Relaxed structures from a DFT study of interstitial Ti at the Frank partial of vacancy type in Si (Fd-3m)

They can include metastable forms and reference structures, such as a clean host or a free molecule. Learned potentials proposed many of the starting structures, and made any amorphous part.

The defect in the dipole's cell (Si616Ti, charge +2, net moment 1.6 μB), relaxed in r2SCAN:
617
Lattice="21.269 -20.057 -2.2998 19.0102 20.057 1.6686 0 0 15.3992" pbc="T T T"
Si 31.855 -7.066 -0.553
Si 34.023 -6.036 -0.57
Si 34.019 -3.628 -0.581
Si 29.447 -3.207 -0.552
Si 36.275 -2.786 -0.591
Si 36.436 -0.396 -0.576
Si 23.006 -13.392 -0.35
Si 23.024 -11.045 -0.362
Si 29.717 -10.61 -0.448
Si 25.249 -10.191 -0.396
Si 25.263 -7.844 -0.403
Si 20.74 -7.292 -0.364
Si 27.446 -6.878 -0.446
Si 20.724 -4.985 -0.369
Si 27.461 -4.532 -0.428
Si 16.332 -4.164 -0.352
Si 22.927 -4.222 -0.385
Si 18.582 -1.133 -0.387
Si 18.472 -17.266 -0.297
Si 20.736 -16.518 -0.319
Si 20.755 -14.169 -0.321
Si 16.229 -13.274 -0.276
Si 16.219 -10.919 -0.278
Si 18.499 -10.32 -0.32
Si 18.501 -8.002 -0.336
Si 14.017 -6.865 -0.286
Si 14.026 -4.533 -0.33
Si 22.737 -1.941 -0.334
Si 24.854 -1.139 -0.298
Si 11.763 -9.688 -0.173
Ti 29.175 -0.611 -0.224
Si 24.919 1.125 -0.219
Si 11.725 -7.304 -0.15
Si 7.352 -6.045 -0.071
Si 27.225 1.362 -0.136
Si 7.384 -3.63 -0.032
Si 9.652 -2.881 -0.041
Si 0.579 0.394 0.043
Si 2.824 -0.382 0.058
Si 7.307 0.439 0.138
Si 9.54 -0.348 0.244
Si 31.038 0.735 0.908
Si 30.703 -3.943 1.324
Si 32.876 -2.859 1.344
Si 13.162 -1.36 1.269
Si 33.079 -0.4 1.295
Si 30.723 -6.361 1.385
Si 15.438 -1.136 1.416
Si 39.75 -0.38 1.351
Si 37.526 0.406 1.356
Si 30.711 3.12 1.433
Si 32.983 3.757 1.414
Si 32.969 6.156 1.442
Si 26.377 -13.266 1.543
Si 26.399 -10.894 1.526
Si 28.581 -9.903 1.485
Si 28.61 -7.521 1.472
Si 24.112 -7.164 1.53
Si 24.094 -4.84 1.539
Si 26.288 -3.936 1.509
Si 19.6 -1.918 1.541
Si 15.425 1.131 1.516
Si 28.552 7.423 1.544
Si 21.876 -17.286 1.605
Si 24.131 -16.491 1.587
Si 17.337 -14.107 1.642
Si 24.149 -14.13 1.573
Si 19.611 -13.416 1.608
Si 19.627 -11.077 1.601
Si 21.879 -10.322 1.568
Si 21.887 -7.992 1.559
Si 15.105 -7.733 1.633
Si 17.395 -7.233 1.592
Si 17.411 -4.934 1.572
Si 19.631 -4.225 1.559
Si 12.954 -3.647 1.593
Si 26.053 -1.647 1.615
Si 21.746 -1.152 1.59
Si 21.741 1.15 1.625
Si 17.533 1.953 1.578
Si 23.967 4.182 1.63
Si 26.274 4.553 1.612
Si 26.279 6.901 1.602
Si 21.79 8.04 1.646
Si 28.515 9.794 1.553
Si 24.081 10.982 1.621
Si 24.09 13.344 1.634
Si 12.841 -10.617 1.734
Si 15.117 -10.076 1.655
Si 23.903 1.904 1.69
Si 17.361 4.233 1.667
Si 12.774 4.416 1.735
Si 19.562 5.008 1.651
Si 19.551 7.316 1.668
Si 14.992 7.809 1.711
Si 15.022 10.17 1.72
Si 21.801 10.359 1.651
Si 17.249 11.045 1.689
Si 17.276 13.398 1.695
Si 19.532 14.187 1.673
Si 19.559 16.538 1.686
Si 21.833 17.292 1.674
Si 8.404 -6.978 1.844
Si 10.651 -6.356 1.8
Si 10.651 -3.94 1.843
Si 12.805 6.795 1.753
Si 10.567 10.586 1.771
Si 3.971 -3.551 1.924
Si 6.24 -2.8 1.911
Si 27.699 0.039 1.907
Si 10.691 3.142 1.932
Si 6.234 3.656 1.942
Si 6.245 6.047 1.914
Si 8.423 7.045 1.878
Si 6.194 -0.389 2.04
Si 3.957 0.406 1.997
Si 3.999 2.798 1.958
Si 10.553 0.681 2.224
Si 29.778 -0.745 2.775
Si 12.593 -0.114 3.138
Si 29.571 -3.187 3.239
Si 34.148 0.429 3.243
Si 31.866 -7.08 3.304
Si 34.032 -6.049 3.276
Si 34.038 -3.648 3.258
Si 36.279 -2.788 3.255
Si 36.363 -0.393 3.25
Si 34.066 2.848 3.326
Si 36.332 3.585 3.3
Si 29.719 -10.613 3.405
Si 25.28 -7.82 3.448
Si 27.471 -6.829 3.407
Si 27.492 -4.458 3.417
Si 16.437 -1.894 3.357
Si 18.579 -1.133 3.449
Si 14.214 1.584 3.432
Si 29.65 4.036 3.4
Si 29.636 6.446 3.428
Si 31.886 7.055 3.383
Si 20.723 -16.522 3.531
Si 20.749 -14.171 3.529
Si 23.004 -13.389 3.5
Si 23.028 -11.038 3.489
Si 18.482 -10.337 3.53
Si 25.257 -10.175 3.455
Si 18.49 -8.018 3.514
Si 20.73 -7.302 3.487
Si 20.712 -4.995 3.483
Si 14.024 -4.538 3.518
Si 16.329 -4.165 3.495
Si 22.914 -4.23 3.47
Si 22.758 -1.948 3.507
Si 18.557 1.168 3.495
Si 20.706 1.936 3.538
Si 27.351 3.662 3.534
Si 25.183 7.766 3.533
Si 25.174 10.116 3.535
Si 27.44 10.697 3.491
Si 18.452 -17.272 3.553
Si 16.194 -13.312 3.572
Si 16.2 -10.95 3.571
Si 14.012 -6.872 3.563
Si 24.877 -1.134 3.561
Si 24.885 1.132 3.638
Si 13.979 3.871 3.634
Si 20.661 4.243 3.567
Si 16.165 4.825 3.602
Si 22.881 4.956 3.556
Si 16.162 7.153 3.627
Si 22.894 7.257 3.563
Si 18.387 7.999 3.598
Si 18.404 10.332 3.608
Si 20.656 11.1 3.582
Si 13.903 13.268 3.647
Si 20.679 13.44 3.592
Si 16.132 14.135 3.627
Si 22.955 14.143 3.568
Si 16.153 16.499 3.629
Si 18.414 17.3 3.618
Si 11.759 -9.7 3.675
Si 11.722 -7.314 3.698
Si 11.669 7.484 3.691
Si 11.706 9.874 3.689
Si 13.879 10.887 3.651
Si 7.35 -6.043 3.783
Si 7.382 -3.629 3.82
Si 9.651 -2.88 3.809
Si 27.176 1.35 3.792
Si 9.564 6.315 3.802
Si 2.834 -0.383 3.921
Si 0.595 0.394 3.915
Si 7.367 2.872 3.87
Si 9.549 3.887 3.852
Si 7.305 0.439 3.991
Si 9.54 -0.347 4.096
Si 30.759 0.362 4.858
Si 13.165 -1.36 5.117
Si 32.981 -0.43 5.097
Si 30.721 -6.342 5.221
Si 30.73 -3.905 5.17
Si 32.907 -2.871 5.184
Si 39.709 -0.38 5.196
Si 37.465 0.399 5.195
Si 30.64 2.911 5.25
Si 28.58 -9.896 5.333
Si 28.613 -7.509 5.321
Si 15.442 -1.136 5.261
Si 32.904 3.669 5.257
Si 32.929 6.09 5.289
Si 24.125 -16.493 5.435
Si 24.147 -14.131 5.421
Si 26.375 -13.265 5.392
Si 19.622 -11.083 5.449
Si 26.4 -10.891 5.374
Si 21.876 -10.322 5.417
Si 21.888 -7.99 5.407
Si 17.386 -7.241 5.44
Si 24.115 -7.154 5.378
Si 17.4 -4.941 5.42
Si 24.105 -4.828 5.385
Si 19.618 -4.231 5.407
Si 26.297 -3.892 5.357
Si 12.954 -3.647 5.441
Si 19.589 -1.924 5.376
Si 21.733 -1.156 5.419
Si 15.428 1.132 5.355
Si 17.535 1.953 5.412
Si 26.274 6.893 5.449
Si 28.558 7.369 5.373
Si 28.52 9.756 5.393
Si 21.866 -17.288 5.453
Si 17.321 -14.12 5.49
Si 19.599 -13.422 5.456
Si 15.106 -10.09 5.502
Si 15.097 -7.745 5.481
Si 26.057 -1.604 5.502
Si 21.707 1.145 5.469
Si 23.857 1.903 5.539
Si 17.362 4.234 5.514
Si 23.958 4.177 5.477
Si 26.264 4.551 5.464
Si 19.563 5.008 5.497
Si 19.55 7.315 5.516
Si 21.79 8.038 5.492
Si 21.8 10.358 5.5
Si 17.251 11.043 5.541
Si 24.08 10.98 5.467
Si 24.089 13.343 5.483
Si 17.278 13.396 5.547
Si 19.533 14.185 5.525
Si 19.56 16.536 5.54
Si 21.833 17.291 5.527
Si 12.831 -10.638 5.58
Si 10.651 -6.36 5.647
Si 12.776 4.413 5.584
Si 12.809 6.791 5.601
Si 14.993 7.807 5.561
Si 15.024 10.169 5.569
Si 10.571 10.576 5.625
Si 8.407 -6.989 5.688
Si 10.651 -3.943 5.691
Si 8.424 7.043 5.73
Si 3.969 -3.553 5.777
Si 6.239 -2.799 5.763
Si 27.692 0.083 5.786
Si 4 2.797 5.811
Si 10.694 3.141 5.781
Si 6.235 3.655 5.794
Si 6.246 6.046 5.765
Si 6.195 -0.389 5.896
Si 3.959 0.406 5.858
Si 10.561 0.68 6.074
Si 29.72 -0.692 6.75
Si 12.603 -0.111 6.987
Si 31.871 -7.09 7.133
Si 34.032 -6.052 7.127
Si 34.037 -3.653 7.118
Si 29.582 -3.17 7.084
Si 36.27 -2.788 7.107
Si 36.294 -0.391 7.098
Si 34.049 0.409 7.081
Si 36.302 3.573 7.148
Si 29.72 -10.617 7.248
Si 16.437 -1.896 7.204
Si 34.03 2.826 7.172
Si 29.628 3.959 7.229
Si 31.868 7.029 7.226
Si 23.002 -13.388 7.347
Si 23.029 -11.036 7.336
Si 25.258 -10.171 7.302
Si 25.284 -7.813 7.295
Si 20.724 -7.307 7.334
Si 27.476 -6.814 7.255
Si 20.705 -5.001 7.328
Si 27.495 -4.437 7.261
Si 16.326 -4.167 7.344
Si 22.903 -4.232 7.31
Si 18.581 -1.135 7.294
Si 18.531 1.166 7.34
Si 14.229 1.585 7.282
Si 29.628 6.39 7.268
Si 27.444 10.68 7.33
Si 18.437 -17.271 7.399
Si 20.714 -16.524 7.378
Si 20.746 -14.172 7.375
Si 16.186 -13.318 7.421
Si 16.195 -10.954 7.419
Si 18.477 -10.342 7.378
Si 18.485 -8.022 7.361
Si 14.011 -6.873 7.41
Si 14.022 -4.539 7.367
Si 22.703 -1.955 7.352
Si 24.803 -1.134 7.391
Si 20.671 1.936 7.379
Si 27.321 3.663 7.398
Si 20.657 4.243 7.415
Si 22.877 4.959 7.404
Si 22.893 7.259 7.41
Si 25.181 7.772 7.377
Si 18.389 7.997 7.45
Si 25.173 10.118 7.381
Si 20.656 11.098 7.433
Si 20.678 13.438 7.445
Si 22.954 14.14 7.419
Si 11.759 -9.703 7.519
Si 11.721 -7.316 7.546
Si 24.805 1.132 7.493
Si 13.981 3.871 7.485
Si 16.167 4.824 7.453
Si 16.163 7.153 7.479
Si 11.674 7.474 7.54
Si 11.715 9.86 7.537
Si 18.403 10.331 7.461
Si 13.883 10.884 7.501
Si 13.907 13.265 7.498
Si 16.132 14.137 7.476
Si 16.15 16.501 7.48
Si 18.408 17.299 7.469
Si 7.352 -6.046 7.627
Si 27.078 1.367 7.621
Si 7.384 -3.631 7.667
Si 9.653 -2.881 7.658
Si 7.371 2.87 7.72
Si 9.552 3.884 7.702
Si 9.567 6.31 7.651
Si 2.811 -0.383 7.77
Si 0.559 0.392 7.764
Si 7.314 0.438 7.84
Si 9.547 -0.349 7.945
Si 30.691 0.337 8.822
Si 30.746 -3.969 8.991
Si 32.895 -2.878 9.046
Si 13.171 -1.359 8.967
Si 32.926 -0.433 8.992
Si 39.669 -0.378 9.049
Si 30.734 -6.381 9.054
Si 15.449 -1.136 9.113
Si 37.404 0.398 9.051
Si 30.612 2.894 9.135
Si 32.88 3.664 9.107
Si 32.919 6.085 9.136
Si 26.375 -13.267 9.238
Si 26.398 -10.894 9.221
Si 28.581 -9.905 9.176
Si 28.613 -7.522 9.162
Si 24.111 -7.157 9.223
Si 24.091 -4.831 9.224
Si 26.274 -3.891 9.194
Si 19.575 -1.924 9.232
Si 15.435 1.131 9.213
Si 28.561 7.357 9.213
Si 28.522 9.748 9.236
Si 21.869 -17.286 9.295
Si 24.126 -16.492 9.28
Si 17.327 -14.108 9.338
Si 24.147 -14.131 9.267
Si 19.604 -13.418 9.304
Si 19.625 -11.079 9.296
Si 21.878 -10.322 9.264
Si 21.886 -7.991 9.253
Si 15.099 -7.739 9.329
Si 17.389 -7.238 9.289
Si 17.402 -4.939 9.27
Si 19.621 -4.23 9.256
Si 12.957 -3.646 9.291
Si 25.961 -1.611 9.329
Si 21.713 -1.154 9.275
Si 21.648 1.147 9.318
Si 17.545 1.95 9.276
Si 23.948 4.188 9.332
Si 26.252 4.583 9.31
Si 19.564 5.004 9.349
Si 26.267 6.915 9.299
Si 21.792 8.035 9.344
Si 24.082 10.978 9.317
Si 24.091 13.34 9.333
Si 12.835 -10.627 9.428
Si 15.111 -10.083 9.351
Si 23.778 1.92 9.373
Si 17.363 4.231 9.366
Si 12.778 4.413 9.436
Si 19.552 7.312 9.368
Si 14.993 7.81 9.414
Si 15.021 10.174 9.425
Si 21.801 10.356 9.35
Si 17.249 11.045 9.393
Si 17.272 13.4 9.402
Si 19.529 14.187 9.377
Si 19.551 16.538 9.393
Si 21.827 17.29 9.379
Si 8.408 -6.985 9.534
Si 10.653 -6.358 9.495
Si 10.653 -3.941 9.54
Si 12.809 6.792 9.455
Si 10.573 10.569 9.462
Si 3.971 -3.554 9.624
Si 6.241 -2.802 9.609
Si 27.565 0.081 9.581
Si 10.696 3.14 9.632
Si 6.235 3.654 9.641
Si 6.246 6.045 9.612
Si 8.425 7.04 9.576
Si 6.196 -0.391 9.739
Si 3.961 0.405 9.696
Si 4 2.797 9.656
Si 10.562 0.679 9.924
Si 29.499 -0.932 10.471
Si 12.604 -0.114 10.838
Si 29.531 -3.325 10.882
Si 31.853 -7.068 11.006
Si 34.013 -6.029 10.995
Si 33.998 -3.619 11.006
Si 36.244 -2.777 10.972
Si 36.241 -0.379 10.98
Si 33.974 0.445 10.984
Si 34.026 2.863 11.026
Si 36.306 3.582 10.999
Si 29.717 -10.614 11.099
Si 25.269 -7.834 11.141
Si 27.458 -6.863 11.098
Si 27.451 -4.508 11.089
Si 16.439 -1.892 11.061
Si 14.226 1.583 11.134
Si 29.634 3.977 11.105
Si 29.632 6.407 11.123
Si 31.877 7.043 11.075
Si 18.455 -17.266 11.243
Si 20.725 -16.52 11.224
Si 20.75 -14.17 11.223
Si 23.004 -13.391 11.196
Si 23.025 -11.042 11.184
Si 18.5 -10.318 11.228
Si 25.252 -10.185 11.151
Si 18.497 -8.003 11.211
Si 20.734 -7.298 11.184
Si 20.711 -4.994 11.179
Si 14.026 -4.535 11.217
Si 16.332 -4.164 11.196
Si 22.91 -4.232 11.163
Si 22.683 -1.959 11.21
Si 18.582 -1.134 11.156
Si 18.543 1.168 11.211
Si 27.316 3.722 11.245
Si 25.182 7.775 11.236
Si 25.174 10.12 11.235
Si 27.444 10.687 11.171
Si 16.235 -13.261 11.274
Si 16.223 -10.912 11.27
Si 14.016 -6.868 11.26
Si 24.775 -1.132 11.25
Si 24.722 1.138 11.313
Si 20.688 1.936 11.263
Si 13.982 3.869 11.336
Si 20.657 4.243 11.272
Si 16.168 4.822 11.303
Si 22.876 4.96 11.263
Si 16.164 7.151 11.329
Si 22.894 7.26 11.266
Si 18.39 7.996 11.299
Si 18.404 10.33 11.31
Si 20.657 11.097 11.282
Si 20.679 13.437 11.293
Si 16.122 14.143 11.331
Si 22.955 14.14 11.267
Si 16.132 16.51 11.341
Si 18.395 17.301 11.323
Si 11.763 -9.693 11.369
Si 11.724 -7.308 11.396
Si 26.97 1.451 11.367
Si 11.67 7.484 11.391
Si 11.706 9.874 11.391
Si 13.876 10.894 11.357
Si 13.893 13.279 11.362
Si 7.353 -6.046 11.476
Si 7.385 -3.631 11.516
Si 9.654 -2.881 11.507
Si 9.565 6.313 11.5
Si 2.821 -0.384 11.606
Si 0.575 0.393 11.59
Si 7.369 2.87 11.568
Si 9.551 3.886 11.55
Si 7.311 0.437 11.687
Si 9.544 -0.349 11.793
Si 13.168 -1.36 12.82
Si 29.683 -0.616 12.781
Si 30.704 -6.335 12.926
Si 30.643 -3.898 12.92
Si 32.822 -2.817 12.934
Si 39.713 -0.378 12.874
Si 37.472 0.406 12.868
Si 28.579 -9.905 13.028
Si 28.607 -7.524 13.018
Si 15.445 -1.136 12.967
Si 32.965 -0.339 13.009
Si 32.986 3.793 12.979
Si 32.981 6.176 12.992
Si 21.872 -17.286 13.146
Si 24.128 -16.492 13.131
Si 24.147 -14.131 13.118
Si 26.375 -13.268 13.089
Si 19.633 -11.07 13.148
Si 26.397 -10.896 13.072
Si 21.884 -10.318 13.116
Si 21.89 -7.986 13.105
Si 17.399 -7.228 13.141
Si 24.115 -7.158 13.075
Si 17.41 -4.93 13.122
Si 24.106 -4.831 13.077
Si 19.63 -4.223 13.109
Si 26.304 -3.915 13.052
Si 12.957 -3.647 13.142
Si 19.584 -1.917 13.094
Si 21.726 -1.15 13.143
Si 15.428 1.131 13.067
Si 17.537 1.951 13.132
Si 30.713 3.205 13.103
Si 28.558 7.394 13.056
Si 28.521 9.773 13.081
Si 17.349 -14.092 13.19
Si 19.62 -13.408 13.157
Si 15.127 -10.061 13.204
Si 15.108 -7.722 13.182
Si 25.992 -1.63 13.155
Si 27.53 0.155 13.235
Si 21.702 1.151 13.2
Si 17.362 4.232 13.218
Si 23.955 4.188 13.189
Si 26.258 4.583 13.178
Si 19.563 5.006 13.203
Si 26.273 6.919 13.161
Si 19.552 7.314 13.219
Si 21.791 8.039 13.196
Si 21.801 10.358 13.201
Si 17.249 11.044 13.24
Si 24.082 10.981 13.169
Si 24.091 13.343 13.183
Si 17.274 13.398 13.247
Si 19.53 14.186 13.223
Si 19.556 16.537 13.237
Si 21.83 17.29 13.224
Si 12.85 -10.595 13.283
Si 10.653 -6.357 13.347
Si 23.851 1.915 13.273
Si 12.775 4.415 13.285
Si 12.807 6.794 13.303
Si 14.992 7.809 13.262
Si 15.022 10.171 13.272
Si 10.565 10.585 13.321
Si 8.408 -6.982 13.386
Si 10.653 -3.94 13.391
Si 8.424 7.043 13.425
Si 3.971 -3.552 13.472
Si 6.241 -2.801 13.458
Si 3.958 0.406 13.542
Si 3.999 2.797 13.504
Si 10.693 3.142 13.481
Si 6.234 3.655 13.489
Si 6.245 6.046 13.461
Si 6.194 -0.39 13.587
Si 10.557 0.68 13.773
Si 31.059 0.94 13.796
Si 12.597 -0.113 14.688
Si 34.255 0.436 14.829
Si 16.439 -1.892 14.914
Si 34.093 2.867 14.878
Si 36.351 3.599 14.853
Si 31.899 7.086 14.933
Si 14.218 1.584 14.985
Si 29.654 4.182 14.992
Si 29.628 6.546 15.001
Si 27.443 10.69 15.027
Si 18.544 1.168 15.061
Si 20.689 1.937 15.113
Si 27.377 3.695 15.08
Si 20.659 4.244 15.123
Si 22.878 4.962 15.114
Si 22.894 7.261 15.117
Si 25.182 7.778 15.09
Si 18.388 7.998 15.149
Si 25.174 10.124 15.088
Si 20.657 11.099 15.132
Si 20.679 13.439 15.142
Si 22.955 14.142 15.117
Si 13.978 3.871 15.185
Si 16.165 4.824 15.153
Si 16.162 7.152 15.178
Si 11.669 7.484 15.24
Si 11.705 9.874 15.24
Si 18.403 10.331 15.158
Si 13.877 10.89 15.203
Si 13.899 13.272 15.204
Si 16.127 14.14 15.175
Si 16.145 16.505 15.179
Si 18.406 17.301 15.165
Si 7.367 2.872 15.418
Si 9.549 3.888 15.4
Si 9.563 6.315 15.351
